compound; symmetry; case; theory; remark; result
bond scission of adsorbed CH3CH2O that gives CH3CHO* and H* on cobalt (0001); -; -; rev-vdW-DF2; not checked against measurements; reaction energy relative to isolated adsorbed species, without coadsorbate interactions 0.31 eV
Ni(PF3) adsorbed on Ni/Si-terminated NiSi(010) (axes b < a < c); -; -; optB88-vdW//rev-vdW-DF2; the same calculation in rev-vdW-DF2 missed its lab check; formation energy relative to Ni(s), HF(g), PH3(g) and H2(g) -3.41 eV
Zn-for-In substitution in a freestanding monolayer of InSe; -; -; HSE06; "a lower bound, as the guest's own compounds aren't counted; not checked against measurements"; "neutral defect formation energy under In-rich conditions, with μ_Zn referenced to hcp Zn 0.84 eV; neutral defect formation energy under Se-rich conditions, with μ_Zn referenced to hcp Zn -0.45 eV"
the gas-phase ion-pair formation e⁻ + SiH2(SMe) → SiH(SMe)⁺ + H⁻ + e⁻; -; -; r2SCAN-D4//ωB97X-D3(BJ); not checked against measurements; thermodynamic threshold (T = 0 K) 10.00 eV
wurtzite GaN; P63mc; C on N's site; HSE06; "a charge may not be stable; not checked against measurements"; 300 K emission peak width (FWHM) for capture of a CBM electron by the 0 charge state 0.48 eV
Au2Be; No. 139; -; r2SCAN; not checked against measurements; "Au s-state weight in the summed PDOS at E_F 27 %; Au p-state weight in the summed PDOS at E_F 23 %; Au-d fraction of the projected DOS at the Fermi energy 22 %; Be s-state weight in the summed PDOS at E_F 11 %; Be p-state weight in the summed PDOS at E_F 18 %"
W impurity at the Mo(110)/bcc-Ta(110) coincidence-site-lattice interface; -; solute coverage 1 atom per 0.63 nm², 9:8 coincidence cell, 19.5° rotation, Ta strained 1.1% and 1.1%; r2SCAN; "not checked against measurements; an idealized interface, with no sites tried inside the Ta; an atom of the conductor has entered the other material"; surface segregation energy of the solute at the Ta fracture surface relative to a substitutional site in bulk Mo (negative = favorable) 1.88 eV
[WO4]2− in water; -; tetrahedral shape, 2S + 1 = 1; ωB97M-V/SMD//B3LYP-D4 with no outer waters; -; "intrinsic atomic orbital partial charge on tungsten 1.99 e; average IAO charge per oxo ligand -1 e"
aqueous cleavage of the Si-O bond of Si(OH)3-OAl(OH)3⁻ (a cluster model of a silicate of Al) by HF2⁻; -; extra explicit waters: 3, etchant: 1 M, mechanism: associative; ωB97M-V/SMD//B3LYP-D4; "this method missed its lab check; continuum solvation is poor at so high a charge; includes the metal's uptake of water; the metal may hold too few waters; forms with a further bridge, which can be much lower, were left out"; "G(reactant complex) − G(separated reactants) at 25 °C 1.6 kJ mol⁻¹; free energy of the Si–F bond-forming transition state TS1 relative to the isolated reactants at 25 °C 53.7 kJ mol⁻¹; ΔG(INT1, adduct) at 25 °C relative to separated reactants 51.9 kJ mol⁻¹; Gibbs free energy of TS2 (2 H transfers) relative to the separated reactants at 25 °C 59.4 kJ mol⁻¹; free energy of intermediate 2 (an adduct) with respect to the isolated reactants at 25 °C 35.0 kJ mol⁻¹; Gibbs free energy of TS3 (Si-O bond cleavage) relative to the separated reactants at 25 °C 39.2 kJ mol⁻¹"
hydrogen interstitial (H_i) in a-In-Ga-Zn-O with In:Ga:Zn = 2:3:1; -; +1 charge, hydroxyl H on an O linked to In at 2.23, 2.26, 2.40 Å, next O at 1.94 Å from H; r2SCAN; "a learned potential made the glass; this method's wavenumbers just missed their lab check"; "calculated harmonic O-H stretch frequency 3400 1/cm; O–H bond distance 0.984 Å; Bader charge of the hydrogen atom 0.60 e"
AlH(N(CH3)3) adsorbed on Al-terminated γ-TiAl(110); -; -; rev-vdW-DF2; -; "net adsorbate charge (Bader partitioning of the electron density) -0.39 e; ΔΦ_ads at an area of 1.37 nm² per adsorbate -1.30 eV; maximum harmonic vibrational wavenumber of the adsorbate 3040 1/cm"
non-crystalline InGaZnO4 carrying 6.9 OH per nm² of surface; -; "surface Ga atom (bonded to 4 O; 4.6 Å below the adsorbate-free surface's top heavy atom) beside the adsorbed product of the step O-H* + O-Mg(C5H5)* → (O)2Mg* + CpH (earlier: MgCp2 binds at O-H and loses Cp as CpH), areal coverage of 0.86 per square nanometer"; PBEsol ΔSCF on r2SCAN+rVV10 geometries; "its lab check passed, but had no case like this; one small patch, and a learned potential made the glass; the surface is metastable, as it has a lower form; its calibration, in a metal, may not carry over; the product may have lower forms"; gallium 2p3/2 ionisation energy referred to the adsorbate-free surface's vacuum level after calibration against a single measured line 1121.58 eV
Ru(C6H6)(chd)/N2H4 thermal ALD process for Ru on Ru(0001); -; doses: 10 Pa for 2 s then 100 Pa for 10 s, with 5 s purges, chd: 1,3-cyclohexadiene; a mean-field microkinetic model on rev-vdW-DF2 (worse than guessing on published processes); "this model missed its lab check; the model has no sink for the precursor's carbon, so any that stays limits growth; rests on which adsorbates are assumed to crowd each other; the precursor may go on decomposing, so the real window may end far lower; the film may be impure; near this end, growth that counts as self-limited may still rise with the dose"; bottom of the ALD process temperature window, scan of 50–400 °C 350 °C
gas-phase reaction vtms → Si(CH2)(CH3)(CHCH2) + CH4; -; vtms: vinyltrimethylsilane, SiC5H12; PBE0-D3(BJ); the same calculation in ωB97M-V missed its lab check on main-group barriers; "one-step enthalpy of activation, 298 K 355.6 kJ mol⁻¹; one-step entropy of activation (298 K, 1 bar) 6 J/(mol K)"
the reaction CHCHC* → CHC* + CH* on N/Ti-terminated TiN(100); -; -; rev-vdW-DF2; not checked against measurements; reaction energy relative to isolated adsorbed species, without coadsorbate interactions 1.28 eV
an adlayer of N(CH3)2 on Si-terminated NiSi2(111); -; 1.15 nm² cell; r2SCAN+rVV10//rev-vdW-DF2; not checked against measurements; "mean energy of formation per adspecies at a surface density of 0.9 nm⁻², relative to CH4(g), NH3(g) and H2(g) 1.00 eV; mean energy of formation per adspecies at a surface density of 1.7 nm⁻², relative to CH4(g), NH3(g) and H2(g) 1.00 eV; mean energy of formation per adspecies at a surface density of 2.6 nm⁻², relative to CH4(g), NH3(g) and H2(g) 1.02 eV; mean energy of formation per adspecies at a surface density of 3.5 nm⁻², relative to CH4(g), NH3(g) and H2(g) 1.07 eV; mean energy of formation per adspecies at a surface density of 4.3 nm⁻², relative to CH4(g), NH3(g) and H2(g) 1.20 eV; mean energy of formation per adspecies at a surface density of 5.2 nm⁻², relative to CH4(g), NH3(g) and H2(g) 1.41 eV"
solution-phase reaction CH3C(O)OOH + Ge(SiH3)2(OSiH3)2 → CH3COOH + Ge(SiH3)(OSiH3)3 (solvent: water); -; 1 molar in pure water, molecules treated as undissociated, explicit solvent omitted; LC-ωPBE-D3(BJ)/SMD//B3LYP-D4; checked against only a few measurements; free energy of reaction ΔG_r (T = 25 °C) -455.0 kJ mol⁻¹
Si–N bond cleavage in Si(NH2)3-NHSi(CH3)3 (a cluster model of SiCN) by HF in aqueous solution; -; extra explicit waters: 3, etchant: 1 M, mechanism: associative; LC-ωPBE-D3(BJ)/SMD//B3LYP-D4; this method missed its lab check; "G(reactant complex) − G(separated reactants) at 25 °C -14.5 kJ mol⁻¹; free energy of the Si–F bond-forming transition state TS1 relative to the isolated reactants at 25 °C 5.8 kJ mol⁻¹; ΔG(INT1, adduct) at 25 °C relative to separated reactants -48.5 kJ mol⁻¹; free energy of intermediate 2 (an adduct) with respect to the isolated reactants at 25 °C -17.0 kJ mol⁻¹; Gibbs free energy change at 25 °C from the isolated reactants to the third transition state (transfer of hydrogen) 1.2 kJ mol⁻¹; ΔG(separated reactants → adduct IM3) at 25 °C -21.1 kJ mol⁻¹"
the gas-phase dissociation Mg(NH2)(NEt2) → Mg(NH2) + NEt2; -; -; ωB97M-V//ωB97X-D3(BJ); not checked against measurements; 0 K bond dissociation energy 3.10 eV
Si(111) with one H bonded to every outermost Si atom; -; etch step (*Si)3SiH + HBr(g) → (*Si)2SiHBr + *SiH (HBr breaking the Si-Si back bond), 1.15 nm² supercell; ωB97M-V//r2SCAN+rVV10 with a CCSD(T) cluster correction; not checked against measurements; "E_ads before reaction (negative = bound) -0.14 eV; energy of the product relative to the separated reactants 0.00 eV"
appearance of S⁺ from gaseous WS3 under electron impact (co-products: WS2 + 2 e⁻); -; -; PBE0-D3(BJ)//ωB97X-D3(BJ); "not checked against measurements; a ground state's spin is unsure"; thermodynamic threshold (T = 0 K) 15.13 eV
reaction NbH3Cp2(g) + 4 SiH2Cl2(g) → NbSi2(s) + 2 SiCl2(g) + 5 C2H2(g) + 7/2 H2(g) + 4 HCl(g); -; -; optB88-vdW//rev-vdW-DF2; this method missed its lab check, putting depositions too far uphill; "ΔE_rxn (electronic) 15.84 eV; free energy change of the reaction at 200 °C, 1 bar of each gas 8.47 eV; free energy change of the reaction at 300 °C, 1 bar of each gas 7.09 eV; free energy change of the reaction at 400 °C, 1 bar of each gas 5.70 eV"
bixbyite indium sesquioxide; -; Bi substituting for In (Bi_In), 6-fold O-coordinated In site, mean distance 2.19 Å, total magnetic moment 1 μB for q = +1 and 0 μB for q = 0; DD-r2SCAN; -; "trap level E_t − E_v (+1/0) 2.21 eV; trap depth E_c − E_t (+1/0) 1.31 eV"
CFCOH adsorbed on the Cu(111) surface; -; -; rev-vdW-DF2; -; "vibrational zero-point energy change accompanying adsorption 0.05 eV; net adsorbate charge (Bader partitioning of the electron density) -0.76 e; ΔΦ_ads at an area of 0.9 nm² per adsorbate -0.13 eV; maximum harmonic vibrational wavenumber of the adsorbate 3493 1/cm"
isolated C⁰–Zr⁰ atom pair; -; lowest electronic state found, classical scattering, repulsive part of the potential, vs. center-of-mass energy; scalar-relativistic Hartree-Fock; not checked against measurements; "σ_m at 100 eV 2.49 Å²; σ_m at 300 eV 1.46 Å²; σ_m at 1000 eV 0.671 Å²; σ_m at 3000 eV 0.290 Å²"
gas-phase dissociative electron attachment e⁻ + SiH2=NH → SiH2 + NH⁻; -; parent molecule: silanimine; B2GP-PLYP-D3(BJ)//ωB97X-D3(BJ); not checked against measurements; thermodynamic threshold (T = 0 K) 4.43 eV
amorphous In-Ga-Zn oxide (In:Ga:Zn = 1:3:2); -; "O atom (bonded to 2 In and 2 Ga; 3.09 Å from the defect) at an O vacancy holding two H (charge 0; as two H on metals; the missing O was bonded to 1 In, 1 Ga and 2 Zn; nearest metals Zn at 1.7 Å, Ga at 1.9 Å, Zn at 2.3 Å, In at 2.4 Å and Zn at 3.5 Å)"; LAK on r2SCAN geometries; "such values missed their lab check; a learned potential made the glass"; C_Q (e²qQ/h) of ¹⁷O 1.49 MHz
hydroxylated m-ZrO2(-111) with 4.5 bridging OH/nm²; -; reaction SiMe2(NMe2)2 → SiMe2(NMe2)* + NMe2* (SiMe2(NMe2)2 = bis(dimethylamino)dimethylsilane), surface cell area 1.33 nm²; rev-vdW-DF2//r2SCAN+rVV10; not checked against measurements; annealed-surface reaction energy, separated reactants to adsorbed products -0.94 eV
interstitial B in a stack of amorphous Al2O3 sandwiched between Mo(110) electrodes, with an excess of 6.2 O per nm²; -; 1.2 Å from the outermost atomic plane of the electrode at interface 1, 8.9×10¹³ cm⁻²; LAK; one site in one model; "number of electrons donated to the metal gate by the defect, Bader partitioning 0.20; net atomic charge of B from Bader analysis 0.29 e"
acidic Si-O hydrolysis of Si(OH)3-OTi(OH)3 (Ti silicate cluster) with H3O⁺(aq); -; extra explicit waters: 3, etchant: 1 M, mechanism: associative; ωB97M-V/SMD//B3LYP-D4; "this method missed its lab check; the change with temperature is unreliable; the metal has fewer neighbors than in many solids, so may react far more easily than its film; the metal may hold too few waters; forms with a further bridge, which can be much lower, were left out"; "ΔG‡(80 °C, largest rise from reactants or any earlier minimum) 78.3 kJ mol⁻¹; log10 k (Eyring, per bond, k in s⁻¹, 80 °C, 1 M etchant) 1.3; ΔG‡(160 °C, largest rise from reactants or any earlier minimum) 96.9 kJ mol⁻¹; log10 k (Eyring, per bond, k in s⁻¹, 160 °C, 1 M etchant) 1.3"
O-vacancy defect near the Hf0.5Zr0.5O2(100) (orthorhombic)/SiO2 (amorphous) interface; -; 1.8 Å from interface 1 on the o-Hf0.5Zr0.5O2 side, site with 2 Hf and 1 Zr neighbours; HSE06; "one site in one model; the defect moves or rebonds away from this site; this method missed its lab check"; "ε(+2/0) − E_VBM (orthorhombic Hf0.5Zr0.5O2) 4.95 eV; transition level below conduction band of orthorhombic Hf0.5Zr0.5O2 (+2/0) 0.62 eV; +2/0 trap level above the valence band edge of amorphous SiO2 5.54 eV; trap level (+2/0) below E_C of a-SiO2 1.94 eV"
amorphous Si3N4 with 4.3 NH2 and 4.3 NH per nm²; -; "bis(ethylcyclopentadienyl)ruthenium adsorbed on a full inhibitor layer of butylamine (bound by BuNH2 → C4H11N*; 1.7 per nm²), 1.16 nm² cell, gas at 10 Pa"; transition-state theory on ωB97M-V//r2SCAN+rVV10; "not checked against measurements; one patch of a glass that a learned potential made; the reference layer relaxed to a lower form; the slab has a lower form; with estimated vibrations"; log10 of the equilibrium fractional coverage by the intact molecule at 250 °C, ignoring reactions -2.8